First-principles data

compound; space group; case; theory; result
(001) Bi3GaO6 surface; P21/c; 8.1 Å thick film; HISS+SOC; calculated energy band gap 3.58 eV
CaCl2HgO2Sn; Cm; -; DFT (r2SCAN); volume per atom 20.4 A^3/atom
SnSi5CGe5; Pmm2; neutral Sn vacancy, 48-atom cell; DFT-PBEsol; DOS within ~0.4 eV of E_F 0.146 states/eV per atom
GdHg; Pm-3m; (110) surface, 15.7 Å film; DFT (r2SCAN); work function φ 3.44 eV
(10-11) AgPt surface; R-3m; 4.8 Å thick film; EAM (force field); specific surface energy 1.63 J/m²
AgDySi; P-62m; -; hybrid DFT (HSE06); "DOS within ~0.2 eV of E_F 0.108 states/eV per atom; degree of spin polarisation around E_F 4.50 %; largest local spin magnetic moment μ_spin 5.048 Bohr magnetons"
AlCu4In3O8; C2/m; neutral Cu vacancy (V_Cu) (2-fold site), relative to the pure elements, supercell of 32 atoms; DFT-PBEsol; formation energy E_f 1.13 eV
Si8Ta6Ti3Zr; P1; -; hybrid DFT (HSE06); volume per atom 15.7 A^3/atom